1. monoclinic AsCd2PSb2Si2 [#5]: SG4 Hill shear modulus 26.18 GPa, Young's modulus (Voigt–Reuss–Hill average) 68.71 GPa, maximum zone-centre vibrational frequency of the computational cell 435.3 1/cm, mixing energy relative to Cd2Si2PAs3 and Cd2Si2PSb3 in the C2 structure 22.77 meV/atom, Poisson's ratio (Voigt–Reuss–Hill average) 0.312, longitudinal wave speed cL in a polycrystal 4.340 km s⁻¹
2. orthorhombic Al2PtRh [#65]: mBEEF mean atomic volume 13.5 A^3/atom
3. tetragonal Na2O2Zn [#139]: r²SCAN+D3(BJ) (remark: doubtful: it includes the strain energy of another functional's geometry) formation enthalpy -1.49 eV per atom; vs lab value: Na2O2Zn (phase not stated): formation enthalpy -188 kcal/mol (298 K)
4. trigonal Br6HfRu [#162]: LDA formation enthalpy -1.27 eV per atom
5. rhombohedral HgS2Sn [#160]: PET-MAD-S 1.6 (machine-learned potential) Hill shear modulus 10.85 GPa, Young's modulus (Voigt–Reuss–Hill average) 29.39 GPa, Poisson's ratio (Voigt–Reuss–Hill average) 0.355, longitudinal wave speed cL in a polycrystal 2.840 km s⁻¹, transverse wave speed cT in a polycrystalline solid 1.347 km s⁻¹, Debye temperature ΘD from the average sound velocity 151.1 K
6. rock-salt tantalum carbide: BEEF-vdW N(E) within ~0.4 eV of EF 0.321 states/eV per atom
7. ε-Cu3Sn [#59]: LDA (VWN) N(E) within ~0.2 eV of EF 0.266 states/eV per atom
8. Mg3Cu3S4Te2 [P3m1], at 1 GPa: PET-OMat-S (machine-learned potential) mean atomic volume 22.4 A^3/atom
9. trigonal S2Se4Sn3 [#164], using the Zr3S2Se4 cell parameters: rVV10 calculated Eg (direct) 0.623 eV
10. CaMgTl2Br6 [R-3]: N12 calculated Eg 3.81 eV
11. B2 CuSc [#221]: PBEsol+SOC N(E) within ~0.2 eV of EF 0.673 states/eV per atom, average Fermi velocity 4.913 10⁵ m/s
12. Ga3AlP3Sb [Amm2]: GFN1-xTB (tight binding) Debye temperature ΘD from the average sound velocity 334.9 K
13. hexagonal AcHNaSb [#187], under uniaxial strain of +1% in the [0001] direction: r²SCAN frequency of the lowest Γ-point optical mode (negative values denote imaginary frequencies) 64.86 1/cm
14. orthorhombic MgPt2ScY [#22]: r²SCAN mean atomic volume 20.7 A^3/atom
15. tetragonal AgAs2CoPd2 [#115]: HSE N(E) within ~0.2 eV of EF 0.433 states/eV per atom, spin polarisation in the vicinity of the Fermi level -14.55 %, highest spin magnetic moment among all atomic sites 2.385 μ_B
16. rhombohedral Al2Br6Pb [#146], using the Ga2PbBr6 cell parameters: HSE06+D3 calculated Eg (direct) 3.471 eV